r2SCAN with HSE06 band edges run on monoclinic HfO2, tantalum at the hafnium position (Ta_Hf) finished: (0/-) defect level below the bottom of the conduction band = 0.67 eV, (-/2-) defect level below the bottom of the conduction band = 0.02 eV
r2SCAN with HSE06 band edges run on V2O5 (Cc), interstitial O (remark: further charges may be stable) finished: (2+/0) defect level below the bottom of the conduction band = 1.09 eV
HSE06 hybrid DFT run on La6WO12 (R-3), interstitial W (remark: further charges may be stable) finished: (+/0) defect level below the bottom of the conduction band = 0.74 eV
r2SCAN with HSE06 band edges run on SrMg3TiN4 (I41/a), V on Mg's site, site 16f at 0.02 0.41 0.06 finished: (-/2-) defect level below the bottom of the conduction band = 0.03 eV
r2SCAN with HSE06 band edges run on monoclinic LaMgO6SrTa (Pc, #7), oxygen vacancy (V_O), site 2a at 0.0 0.48 0.79 finished: (-/2-) defect level below the bottom of the conduction band = 0.13 eV
r2SCAN+rVV10 with HSE06 band edges run on monoclinic BaH2O4Sn2 (P21/m, #11), carbon at the oxygen position (C_O), site 2e at 0.79 0.25 0.71 finished: (0/2-) defect level below the bottom of the conduction band = 0.23 eV
r2SCAN with HSE06 band edges run on rhombohedral CaF4Sr (R-3m, #166), strontium self-interstitial (Sr_i) (remark: further charges may be stable) finished: (2+/+) defect level below the bottom of the conduction band = 0.98 eV, (+/0) defect level below the bottom of the conduction band = 0.81 eV
r2SCAN with HSE06 band edges run on orthorhombic Ba3F10Hf (Cmcm, #63), tantalum at the hafnium position (Ta_Hf) finished: (0/-) defect level below the bottom of the conduction band = 0.50 eV
HSE06 hybrid DFT run on M-type LuO4Ta (C2/c, #15), zirconium at the lutetium position (Zr_Lu) finished: (0/-) defect level below the bottom of the conduction band = 0.45 eV
r2SCAN with HSE06 band edges run on monoclinic AlLiO6Si2 (C2/c, #15), titanium at the aluminum position (Ti_Al) finished: (-/3-) defect level below the bottom of the conduction band = 0.49 eV
r2SCAN with HSE06 band edges run on monoclinic Ba2F4O3W (Cc, #9), chlorine at the oxygen position (Cl_O), site 4a at 0.06 0.41 0.18 finished: (0/-) defect level below the bottom of the conduction band = 0.27 eV
r2SCAN with HSE06 band edges run on Sr4Nb2O9 (P63/m), Cl on O's site, site 12i at 0.08 0.35 0.6 finished: (+/0) defect level below the bottom of the conduction band = 1.35 eV, (0/-) defect level below the bottom of the conduction band = 0.97 eV
r2SCAN with HSE06 band edges run on geikielite (MgO3Ti) (R-3, #148), antisite titanium on the magnesium sublattice (Ti_Mg) (remark: further charges may be stable) finished: (0/-) defect level below the bottom of the conduction band = 0.65 eV
r2SCAN with HSE06 band edges run on ScAlN2 (Pmc21), Fe on Sc's site finished: (-/2-) defect level below the bottom of the conduction band = 0.14 eV
r2SCAN with HSE06 band edges run on orthorhombic Ba2N3V (Cmce, #64), nickel at the vanadium position (Ni_V) finished: (0/2-) defect level below the bottom of the conduction band = 0.63 eV
HSE06 hybrid DFT run on orthorhombic B14CaMg (Imma, #74), boron vacancy (V_B), site 8h at 0 0.14 0.38 finished: (-/2-) defect level below the bottom of the conduction band = 0.15 eV
r2SCAN with HSE06 band edges run on Cu2AlBS4 (I-4), Gd on Cu's site, site 2c at 0 0.5 0.25 (remark: 4f levels left out) finished: (-/2-) defect level below the bottom of the conduction band = 0.09 eV
r2SCAN with HSE06 band edges run on trigonal BaGe4O9 (P321, #150), carbon at the oxygen position (C_O), site 6g at 0.25 0.51 0.33 (remark: further charges may be stable; The perfect crystal gains by a distortion that a defect or a carrier set off in another calculation, so it is probably unstable at 0 K, and these numbers are for the undistorted form) finished: (0/-) defect level below the bottom of the conduction band = 1.06 eV
r2SCAN with HSE06 band edges run on corundum-type Mg4Ta2O9 (P-3c1), Ta on Mg's site, site 4d at 1/3 2/3 0.31 finished: (-/2-) defect level below the bottom of the conduction band = 0.14 eV
r2SCAN with HSE06 band edges run on ZnSb2O4 (P42/mbc), F on O's site, site 8h at 0.14 0.4 0 finished: (0/-) defect level below the bottom of the conduction band = 0.27 eV
r2SCAN with HSE06 band edges run on HfO4Zr (P-4m2, #115), hafnium self-interstitial (Hf_i) (remark: further charges may be stable) finished: (2+/+) defect level below the bottom of the conduction band = 1.68 eV
r2SCAN+rVV10 with HSE06 band edges run on tetragonal I2K2ORb2 (I4/mmm, #139), holmium at the potassium position (Ho_K) (remark: further charges may be stable; 4f levels left out) finished: (+/0) defect level below the bottom of the conduction band = 0.15 eV
r2SCAN with HSE06 band edges run on KNaLaNbO5 (P4/nmm), F on O's site, site 8j at 0.02 0.02 0.68 (remark: further charges may be stable) finished: (+/0) defect level below the bottom of the conduction band = 1.05 eV
r2SCAN with HSE06 band edges run on Aurivillius-phase Bi2Nb2O9Sr (Cmc21, #36), oxygen vacancy (V_O), site 4a at 0 0.3 0.46 (remark: further charges may be stable) finished: (2+/+) defect level below the bottom of the conduction band = 0.26 eV